DFT results

Task: estimate the DFT-LDA result for O₃ScY (space group P2/m).
Answer: electron band mass 1.16 mₑ

Task: estimate the GGA-PBEsol result for YSc3Al2N6 (space group C2) (-2% biaxial strain in the (001) plane) (remark: doubtful).
Answer: electron band mass 0.29 mₑ

Task: estimate the r2SCAN+rVV10 result for HfZrS4 (space group P2/m) (+2% biaxial strain in the (100) plane) (remark: doubtful).
Answer: electron band mass 0.69 mₑ

Q: What does GGA-PBE give for t-LaNbO₄ (under +1.5% shear between [110] and [001]) (remark: doubtful)?
A: The electron band mass is 3.34 mₑ.

Task: estimate the r2SCAN meta-GGA result for a two-dimensional (2D) nanosheet of MoSeTe.
Answer: electron band mass 0.56 mₑ

Task: estimate the GGA-PBEsol result for HfSi5N8 (space group Pm).
Answer: electron band mass 0.91 mₑ

Task: estimate the GGA-PBEsol result for BGaIn₂N₄ (space group Pm).
Answer: electron band mass 0.14 mₑ

Task: estimate the GGA-PBEsol result for AlLa₂O₆Sc (space group P4/mmm) (at 4.5 GPa).
Answer: electron band mass 0.54 mₑ

Q: What does GGA-PBE give for Ga3PAs2 (space group Cm) (+1.2% uniaxial strain along [001])?
A: The electron band mass is 0.04 mₑ.

Q: What does GGA-PBE give for LiNbO3-type O₃TiZn (+0.5% [1-100] uniaxial strain) (remark: doubtful)?
A: The electron band mass is 2.07 mₑ.

Task: estimate the GGA-PBEsol result for LiF (space group Fm-3m) (at 5 GPa).
Answer: electron band mass 0.94 mₑ

Q: What does r2SCAN+D3(BJ) give for a two-dimensional (2D) nanosheet of Bi₂InSbTe₆?
A: The electron band mass is 0.33 mₑ.

Q: What does GGA-PBE give for AlInO₃ (space group R3)?
A: The electron band mass is 0.27 mₑ.

Q: What does GGA-PBEsol give for huntite-type B₄Fe₃LaO₁₂ ((0001)-plane biaxial strain: +1.5%, cell clamped out of plane) (remark: not the ground state; doubtful)?
A: The electron band mass is 6.64 mₑ.

Task: estimate the GGA-PBE result for α-PbO2-type O₂Ti (remark: doubtful).
Answer: electron band mass 2.02 mₑ
In experiments on O2Ti (anatase, I41/amd), the electron mass is 1 m_e (single crystal).

Task: estimate the r2SCAN meta-GGA result for FH₂La (space group P6/mmm).
Answer: electron band mass 1.52 mₑ

Q: What does DFT-LDA give for ordered W₀.₂₅Mo₀.₇₅S₂ (space group P-6m2) (-0.75% [11-20] uniaxial strain) (remark: doubtful)?
A: The electron band mass is 0.57 mₑ.

Q: What does DFT-LDA give for ordered In₀.₂₅Ga₀.₇₅Se₀.₅S₀.₅ (space group P3m1)?
A: The electron band mass is 0.12 mₑ.

Q: What does GGA-PBEsol give for tetragonal Ruddlesden-Popper Hf₂O₇Sr₃ (at 6 GPa)?
A: The electron band mass is 0.47 mₑ.

Q: What does DFT-LDA give for NaTlO (space group P63mc) (+0.5% biaxial strain in the (0001) plane)?
A: The electron band mass is 0.25 mₑ.

Task: estimate the GGA-PBEsol result for CCaO₃ (space group Pnma) ((001)-plane biaxial strain: +1.6%, cell clamped out of plane) (remark: doubtful: the differences between the cells may be largely numerical noise or rounding).
Answer: electron band mass 1.40 mₑ

Q: What does GGA-PBEsol give for B₃O₆Y (space group Ibam) (-2.4% biaxial strain parallel to (100))?
A: The electron band mass is 0.81 mₑ.

Q: What does GLLB-SC give for InAlB2N4 (space group Pm)?
A: The electron band mass is 0.39 mₑ.

Task: estimate the r2SCAN meta-GGA result for RbGaH4 (space group I-4m2).
Answer: electron band mass 0.39 mₑ

Task: estimate the PW91 result for ordered BaZr₀.₅Ti₀.₅O₃ (space group P4/mmm) (+2% biaxial strain parallel to (001)).
Answer: electron band mass 0.65 mₑ

Q: What does r2SCAN meta-GGA give for I₆TeTl₂ (space group Fm-3m)?
A: The electron band mass is 0.27 mₑ.

Q: What does GGA-PBEsol give for BaO₆PbTi₂ (space group Pmm2) (-1.5% biaxial strain parallel to (001)) (remark: doubtful)?
A: The electron band mass is 0.68 mₑ.

Q: What does GGA-PBE give for ScSnSe2I (space group I-4m2)?
A: The electron band mass is 0.22 mₑ.

Q: What does GGA-PBEsol give for tetragonal NaNbO₃ (space group P4/mbm) (-1% biaxial strain parallel to (100))?
A: The electron band mass is 0.40 mₑ.

Task: estimate the SCAN result for ordered Hf₀.₇₅Zr₀.₂₅O₂ (space group P1) ((001)-plane biaxial strain: +1.5%, cell clamped out of plane).
Answer: electron band mass 2.18 mₑ

Q: What does GGA-PBE give for NaCl-type INa (-4.5% [111] uniaxial strain)?
A: The electron band mass is 0.27 mₑ.

Q: What does GGA-PBE give for matlockite (ClFPb) (at 6 GPa)?
A: The electron band mass is 0.39 mₑ.